Computed values

We ran rVV10 on CaOCl [C2/m] (remark: doubtful) and found that its average electron effective mass is 1.32 mₑ.